Relaxed structures from a DFT study of B on Al's site at the Al core of the perfect 60° dislocation in AlAs (F-43m)

They can include metastable forms and reference structures, such as a clean host or a free molecule. Learned potentials proposed many of the starting structures, and made any amorphous part.

The defect in the dipole's cell (Al287As288B, charge -2), relaxed in r2SCAN:
576
Lattice="18.933 -19.7561 -0.9002 22.6942 19.7561 0.4501 0 0 16.0645" pbc="T T T"
As 24.866 -0.416 -0.231
Al 27.121 0.484 -0.244
As 23.042 -3.695 -0.013
Al 18.338 -2.874 -0.024
Al 25.357 -2.844 -0.008
As 20.891 -6.986 0.15
Al 23.203 -6.156 0.121
As 16.096 -3.749 0.072
As 30.381 -3.417 0.133
As 20.651 -16.871 0.211
Al 23.026 -16.035 0.208
As 23.199 -13.563 0.232
Al 25.56 -12.764 0.243
As 25.623 -10.27 0.215
Al 20.939 -9.45 0.215
Al 27.966 -9.423 0.248
As 27.982 -6.903 0.175
Al 16.266 -6.195 0.222
Al 30.322 -5.969 0.231
Al 16.105 -16.064 0.272
As 16.277 -13.605 0.334
Al 18.579 -12.752 0.267
As 18.633 -10.291 0.268
Al 14.057 -9.504 0.394
As 14.008 -7.072 0.401
Al 11.627 -3.015 0.428
Al 32.917 -2.752 0.41
As 11.121 -0.634 0.357
As 11.771 -10.326 0.523
Al 9.461 -6.384 0.633
As 40.459 -0.433 0.596
Al 35.937 0.411 0.628
As 7.142 -7.068 0.744
As 33.57 -0.374 0.66
As 9.453 -3.997 0.759
As 36.499 2.837 0.788
Al 5.166 -2.84 0.893
Al 34.46 7.01 0.913
Al 1.202 0.449 1.049
Al 32.148 3.903 0.978
As 32.141 6.314 1.026
As 5.745 -0.424 1.085
Al 8.185 0.341 1.085
As 8.852 2.76 1.135
Al 29.844 10.271 1.128
As 29.931 2.969 1.248
As 11.331 6.015 1.231
Al 27.592 7.067 1.249
As 13.675 9.459 1.239
As 27.542 9.497 1.24
Al 11.359 3.466 1.25
As 25.33 6.184 1.333
Al 13.665 6.939 1.299
As 20.683 9.447 1.338
Al 16.024 10.281 1.306
Al 22.991 10.29 1.317
As 16.091 12.766 1.296
As 23.048 12.751 1.336
Al 18.449 13.573 1.344
Al 25.352 13.617 1.3
As 16.254 2.843 1.433
Al 25.49 3.733 1.407
As 18.414 6.151 1.376
Al 20.726 6.983 1.375
As 18.653 16.037 1.395
As 25.537 16.071 1.374
Al 21.025 16.886 1.411
As 14.42 -0.527 1.529
As 23.235 2.861 1.49
Al 18.568 3.684 1.468
Al 16.666 0.39 1.633
As 21.379 -0.433 1.728
As 28.572 -0.171 1.742
Al 23.653 0.421 1.73
B 30.264 0.984 1.694
As 19.529 -3.711 2.006
As 26.682 -3.57 2.034
Al 21.814 -2.872 1.967
As 24.431 -6.943 2.142
Al 19.708 -6.167 2.149
Al 14.92 -2.917 2.06
Al 29.041 -2.634 2.07
Al 19.533 -16.035 2.228
Al 22.049 -12.732 2.241
As 22.115 -10.26 2.224
Al 24.448 -9.428 2.213
As 17.425 -7.016 2.229
Al 26.763 -6.07 2.159
As 17.203 -16.905 2.265
As 19.72 -13.572 2.267
As 29.125 -10.317 2.271
Al 17.482 -9.469 2.28
As 31.487 -6.886 2.265
Al 15.161 -12.763 2.354
As 15.196 -10.319 2.387
Al 12.862 -6.273 2.425
Al 33.87 -6.13 2.4
As 12.742 -3.853 2.418
As 34.032 -3.659 2.438
Al 36.459 -2.868 2.507
Al 32.246 0.723 2.479
Al 10.625 -9.55 2.554
As 10.604 -7.142 2.615
As 37.019 -0.447 2.621
Al 39.384 0.418 2.619
Al 6.053 -6.215 2.772
Al 8.45 -3.105 2.804
Al 35.441 3.739 2.808
As 6.136 -3.779 2.877
As 33.16 2.992 2.949
As 35.563 6.177 2.899
As 2.294 -0.405 3.049
As 9.017 -0.731 3.11
Al 4.673 0.445 3.087
As 5.236 2.877 3.113
Al 7.672 3.633 3.139
Al 31.019 7.082 3.067
As 30.994 9.499 3.115
As 7.785 6.126 3.156
As 28.74 6.272 3.235
Al 10.16 6.912 3.22
Al 12.512 10.344 3.228
Al 26.41 10.326 3.25
As 12.665 2.733 3.291
Al 28.827 3.838 3.265
As 14.886 6.132 3.329
Al 24.181 7.004 3.342
As 17.196 9.445 3.323
As 24.127 9.46 3.318
Al 19.527 10.271 3.344
As 26.44 12.764 3.292
Al 13.136 0.267 3.438
As 26.62 2.906 3.425
Al 14.995 3.644 3.402
As 21.893 6.16 3.388
Al 17.22 6.968 3.371
As 19.596 12.737 3.35
Al 21.924 13.582 3.351
As 22.133 16.041 3.408
Al 24.468 16.92 3.396
As 19.778 2.86 3.498
Al 22.065 3.702 3.48
As 17.891 -0.44 3.686
Al 20.165 0.411 3.694
Al 27.174 0.505 3.682
As 24.904 -0.404 3.752
As 23.048 -3.689 4
Al 18.338 -2.873 3.991
Al 25.364 -2.836 4.004
Al 23.205 -6.153 4.134
As 16.095 -3.748 4.087
As 30.37 -3.418 4.148
As 20.657 -16.871 4.225
Al 23.03 -16.034 4.223
As 23.201 -13.563 4.247
As 25.623 -10.27 4.229
Al 20.939 -9.449 4.229
As 20.893 -6.985 4.163
As 27.98 -6.903 4.189
Al 16.266 -6.194 4.237
Al 30.318 -5.968 4.242
Al 16.093 -16.066 4.28
As 16.274 -13.606 4.346
Al 18.577 -12.753 4.28
Al 25.562 -12.764 4.257
As 18.633 -10.291 4.281
Al 27.966 -9.423 4.26
Al 14.06 -9.501 4.41
As 14.01 -7.069 4.416
Al 11.628 -3.013 4.444
Al 32.89 -2.723 4.424
As 11.122 -0.632 4.374
As 11.776 -10.321 4.54
As 33.402 -0.295 4.5
Al 9.462 -6.38 4.648
As 40.488 -0.441 4.606
Al 35.847 0.425 4.583
As 7.142 -7.06 4.758
As 9.454 -3.994 4.775
As 36.48 2.838 4.793
Al 5.165 -2.841 4.909
Al 34.466 7.016 4.93
Al 32.143 3.895 4.999
As 5.742 -0.424 5.1
Al 8.183 0.341 5.101
Al 1.219 0.447 5.063
As 32.155 6.311 5.05
Al 29.843 10.281 5.14
As 8.852 2.76 5.151
As 11.331 6.015 5.247
Al 27.577 7.095 5.229
As 27.536 9.519 5.241
As 29.906 3.073 5.288
Al 11.359 3.466 5.267
As 25.329 6.182 5.345
Al 13.665 6.939 5.316
As 13.675 9.459 5.256
Al 16.025 10.277 5.323
Al 22.994 10.29 5.332
As 16.095 12.759 5.312
Al 25.353 13.614 5.317
As 16.256 2.845 5.449
Al 25.485 3.728 5.432
As 18.415 6.152 5.392
Al 20.728 6.983 5.392
As 20.685 9.448 5.354
As 23.048 12.751 5.352
Al 18.453 13.569 5.36
As 18.66 16.03 5.408
As 25.536 16.069 5.391
Al 21.031 16.882 5.424
As 14.421 -0.524 5.545
As 23.229 2.862 5.501
Al 18.57 3.685 5.483
As 21.382 -0.433 5.73
Al 16.667 0.391 5.65
Al 23.658 0.423 5.714
As 28.286 -0.379 5.758
As 19.529 -3.71 6.02
Al 21.814 -2.871 5.979
As 26.632 -3.651 6.056
Al 14.922 -2.914 6.076
Al 28.981 -2.743 6.091
Al 19.531 -16.038 6.238
As 22.105 -10.271 6.239
Al 24.436 -9.449 6.229
As 17.427 -7.013 6.244
As 24.406 -6.974 6.158
Al 19.71 -6.166 6.164
Al 26.734 -6.122 6.179
As 17.201 -16.904 6.27
As 19.716 -13.575 6.28
Al 22.045 -12.74 6.255
As 29.125 -10.314 6.285
Al 17.487 -9.465 6.295
As 31.486 -6.878 6.28
Al 15.175 -12.754 6.37
As 15.202 -10.311 6.403
Al 12.865 -6.269 6.441
Al 33.87 -6.124 6.405
As 12.744 -3.849 6.434
As 34.044 -3.648 6.426
Al 36.469 -2.86 6.514
Al 30.179 0.925 6.455
Al 10.629 -9.54 6.568
As 10.606 -7.134 6.631
As 37.01 -0.434 6.564
Al 39.381 0.419 6.6
Al 32.689 0.634 6.693
Al 6.054 -6.216 6.79
Al 8.449 -3.105 6.821
Al 35.482 3.757 6.834
As 6.136 -3.779 6.894
As 35.58 6.193 6.917
As 33.198 3.029 6.981
As 9.016 -0.73 7.126
As 2.295 -0.406 7.07
Al 4.673 0.445 7.105
As 5.237 2.877 7.129
Al 31.016 7.105 7.072
As 30.996 9.519 7.127
Al 7.672 3.633 7.155
Al 28.78 3.98 7.24
As 7.786 6.127 7.171
As 28.707 6.384 7.24
Al 10.16 6.913 7.235
Al 12.512 10.349 7.244
As 12.666 2.733 7.307
As 14.887 6.131 7.346
As 17.197 9.444 7.34
As 24.129 9.461 7.334
Al 26.414 10.319 7.27
As 26.442 12.76 7.31
As 26.631 2.888 7.433
Al 14.996 3.644 7.419
As 21.897 6.159 7.405
Al 17.221 6.967 7.388
Al 24.185 7.006 7.356
Al 19.529 10.271 7.362
As 19.596 12.738 7.369
Al 21.925 13.582 7.369
As 22.132 16.041 7.427
Al 24.468 16.919 7.413
Al 13.136 0.267 7.454
As 19.777 2.859 7.514
Al 22.064 3.699 7.496
As 17.899 -0.438 7.701
Al 20.176 0.412 7.706
Al 27.067 0.444 7.721
As 24.811 -0.427 7.773
As 23.031 -3.704 8.017
Al 18.34 -2.872 8.006
Al 25.343 -2.853 8.019
As 16.098 -3.745 8.103
As 20.652 -16.871 8.239
Al 23.027 -16.036 8.238
As 25.622 -10.275 8.246
Al 20.937 -9.453 8.246
As 20.886 -6.991 8.18
As 27.98 -6.912 8.207
Al 23.196 -6.165 8.152
As 30.376 -3.41 8.169
Al 16.119 -16.06 8.298
As 23.199 -13.565 8.263
Al 18.583 -12.751 8.298
Al 25.56 -12.768 8.273
As 18.632 -10.291 8.298
Al 27.966 -9.429 8.278
Al 16.27 -6.19 8.253
Al 30.32 -5.968 8.263
As 16.283 -13.602 8.363
Al 14.067 -9.493 8.426
As 14.013 -7.063 8.432
Al 32.941 -2.759 8.439
As 11.122 -0.631 8.39
Al 11.628 -3.012 8.461
As 11.782 -10.305 8.555
As 33.709 -0.406 8.634
As 40.46 -0.43 8.616
Al 36.033 0.407 8.629
Al 9.463 -6.379 8.665
As 7.142 -7.06 8.777
As 9.454 -3.993 8.792
As 36.518 2.842 8.815
Al 5.165 -2.841 8.925
Al 34.479 7.035 8.943
Al 32.15 3.951 9.014
As 5.742 -0.424 9.118
Al 8.183 0.341 9.119
Al 1.203 0.448 9.076
As 32.163 6.357 9.057
As 8.851 2.76 9.167
Al 29.844 10.28 9.161
Al 30.323 0.868 9.281
As 29.865 3.253 9.251
Al 11.359 3.466 9.283
As 11.331 6.015 9.262
Al 13.665 6.94 9.332
Al 27.575 7.099 9.28
As 13.675 9.46 9.271
As 27.536 9.522 9.275
Al 16.024 10.283 9.337
Al 22.995 10.29 9.349
As 16.09 12.768 9.325
Al 25.355 13.611 9.335
Al 25.483 3.728 9.424
As 18.417 6.151 9.409
As 25.328 6.182 9.364
Al 20.73 6.982 9.408
As 20.686 9.447 9.371
As 23.049 12.751 9.37
Al 18.449 13.575 9.375
As 18.655 16.04 9.423
As 25.537 16.067 9.408
Al 21.027 16.888 9.441
As 16.257 2.844 9.465
As 23.228 2.86 9.52
Al 18.571 3.684 9.5
As 14.424 -0.524 9.562
Al 16.671 0.391 9.666
As 21.369 -0.436 9.76
As 28.273 -0.341 9.775
Al 23.639 0.419 9.754
As 19.525 -3.713 10.038
Al 21.809 -2.875 9.997
As 26.63 -3.646 10.066
Al 14.922 -2.915 10.092
Al 28.969 -2.714 10.097
Al 24.437 -9.449 10.245
As 24.407 -6.973 10.174
Al 19.707 -6.168 10.182
Al 26.735 -6.121 10.193
As 17.212 -16.904 10.295
Al 19.538 -16.036 10.259
As 19.719 -13.574 10.299
Al 22.047 -12.74 10.273
As 22.106 -10.271 10.256
As 29.124 -10.32 10.303
Al 17.486 -9.466 10.313
As 17.425 -7.015 10.261
As 31.484 -6.885 10.298
Al 15.174 -12.755 10.385
As 15.201 -10.312 10.419
Al 33.869 -6.136 10.432
Al 12.865 -6.27 10.458
As 12.744 -3.849 10.451
As 34.04 -3.666 10.47
Al 36.47 -2.867 10.539
Al 10.628 -9.542 10.586
As 10.606 -7.136 10.648
Al 32.546 0.664 10.552
As 37.054 -0.45 10.653
Al 39.407 0.417 10.652
Al 6.054 -6.215 10.807
Al 8.449 -3.105 10.838
Al 35.474 3.755 10.838
As 6.135 -3.779 10.911
As 35.579 6.191 10.928
As 33.193 3.019 10.965
As 9.016 -0.731 11.143
As 2.285 -0.403 11.084
Al 4.667 0.444 11.12
As 5.234 2.876 11.146
Al 31.02 7.095 11.097
As 30.995 9.51 11.148
Al 7.67 3.631 11.171
As 7.784 6.125 11.188
As 12.666 2.733 11.323
Al 28.775 3.917 11.299
As 28.721 6.334 11.28
Al 10.159 6.91 11.252
Al 12.51 10.343 11.26
Al 26.413 10.321 11.299
As 26.441 12.761 11.332
Al 14.996 3.644 11.435
As 14.887 6.132 11.361
As 21.896 6.159 11.423
Al 17.221 6.969 11.402
Al 24.184 7.004 11.376
As 17.196 9.447 11.354
As 24.129 9.459 11.353
Al 19.528 10.273 11.376
As 19.594 12.74 11.382
Al 21.924 13.584 11.384
As 22.13 16.045 11.441
Al 24.467 16.92 11.428
Al 13.137 0.267 11.47
As 19.779 2.859 11.533
As 26.604 2.911 11.456
Al 22.066 3.7 11.515
As 17.895 -0.439 11.722
Al 20.17 0.411 11.733
Al 27.105 0.505 11.743
As 24.858 -0.418 11.799
As 23.035 -3.699 12.034
Al 18.339 -2.874 12.025
Al 25.35 -2.852 12.035
As 16.096 -3.748 12.12
As 20.887 -6.989 12.197
As 27.977 -6.915 12.222
Al 23.198 -6.162 12.168
As 30.358 -3.418 12.177
As 20.655 -16.871 12.261
Al 16.108 -16.064 12.312
Al 23.028 -16.036 12.257
As 23.199 -13.565 12.281
Al 18.58 -12.753 12.314
Al 25.56 -12.768 12.29
As 18.632 -10.292 12.315
As 25.621 -10.276 12.262
Al 20.938 -9.453 12.263
Al 27.965 -9.431 12.295
Al 16.267 -6.194 12.27
Al 30.314 -5.971 12.277
As 16.278 -13.604 12.38
Al 14.062 -9.5 12.442
As 14.01 -7.069 12.449
As 11.123 -0.632 12.407
Al 11.628 -3.013 12.478
Al 32.901 -2.742 12.457
As 11.777 -10.32 12.571
As 33.516 -0.336 12.592
Al 35.917 0.421 12.634
Al 9.462 -6.381 12.682
As 40.479 -0.437 12.656
As 7.142 -7.062 12.793
As 9.454 -3.995 12.808
As 36.5 2.842 12.825
Al 5.164 -2.841 12.942
Al 32.166 3.897 13.019
Al 34.472 7.018 12.958
As 5.739 -0.423 13.133
Al 8.181 0.34 13.134
Al 1.213 0.448 13.103
As 32.16 6.312 13.074
As 8.85 2.76 13.183
Al 29.843 10.279 13.177
As 29.909 3.099 13.265
Al 11.358 3.466 13.299
As 11.33 6.015 13.28
Al 13.664 6.939 13.348
Al 27.585 7.079 13.306
As 13.674 9.458 13.287
As 27.54 9.507 13.296
As 16.094 12.759 13.347
As 18.415 6.152 13.425
As 25.328 6.186 13.386
Al 20.728 6.983 13.425
As 20.684 9.448 13.386
Al 16.024 10.277 13.355
Al 22.993 10.291 13.365
As 23.047 12.752 13.385
Al 18.451 13.57 13.394
Al 25.353 13.614 13.353
As 18.659 16.032 13.445
As 25.535 16.07 13.425
As 16.256 2.844 13.482
As 23.228 2.86 13.541
Al 18.57 3.685 13.517
Al 25.478 3.735 13.465
Al 21.03 16.885 13.46
As 14.421 -0.526 13.578
Al 16.667 0.39 13.684
As 21.386 -0.433 13.779
As 28.27 -0.367 13.815
Al 23.663 0.423 13.775
Al 21.814 -2.872 14.016
As 19.529 -3.71 14.055
As 26.633 -3.648 14.085
Al 14.921 -2.917 14.109
Al 28.984 -2.745 14.131
As 24.407 -6.972 14.191
Al 19.71 -6.166 14.199
Al 26.736 -6.122 14.208
Al 30.259 0.891 14.2
As 17.197 -16.905 14.312
Al 19.529 -16.038 14.275
As 19.715 -13.576 14.316
Al 22.044 -12.74 14.289
As 22.106 -10.271 14.273
As 29.125 -10.315 14.321
Al 17.486 -9.466 14.329
Al 24.437 -9.448 14.261
As 17.427 -7.014 14.278
As 31.485 -6.881 14.312
Al 15.174 -12.754 14.403
As 15.201 -10.312 14.436
Al 33.869 -6.127 14.443
Al 12.863 -6.273 14.474
As 12.743 -3.853 14.467
As 34.039 -3.652 14.471
Al 10.626 -9.549 14.601
Al 36.464 -2.863 14.552
As 10.604 -7.142 14.664
As 36.989 -0.435 14.651
Al 39.367 0.419 14.659
Al 32.679 0.639 14.725
Al 6.053 -6.217 14.824
As 6.135 -3.781 14.926
Al 8.449 -3.106 14.853
Al 35.491 3.76 14.861
As 35.579 6.193 14.948
As 33.213 3.027 15
As 2.294 -0.404 15.106
Al 4.673 0.445 15.139
Al 31.02 7.087 15.104
As 9.015 -0.732 15.158
As 5.236 2.877 15.164
Al 7.671 3.633 15.189
As 7.785 6.127 15.206
As 30.994 9.502 15.16
As 12.665 2.732 15.339
Al 28.824 3.865 15.322
As 28.737 6.29 15.299
Al 10.16 6.913 15.27
Al 12.511 10.347 15.276
Al 26.414 10.317 15.313
As 26.441 12.758 15.346
As 14.886 6.131 15.377
As 21.894 6.159 15.439
Al 17.22 6.967 15.419
Al 24.182 7.007 15.394
As 17.196 9.444 15.372
As 24.127 9.462 15.369
Al 19.527 10.271 15.393
As 19.595 12.738 15.401
Al 21.924 13.582 15.401
Al 24.466 16.921 15.445
Al 13.135 0.265 15.486
As 19.777 2.859 15.549
As 26.626 2.898 15.47
Al 14.995 3.643 15.45
Al 22.064 3.699 15.534
As 22.131 16.042 15.461
As 17.896 -0.44 15.736
Al 20.173 0.411 15.746
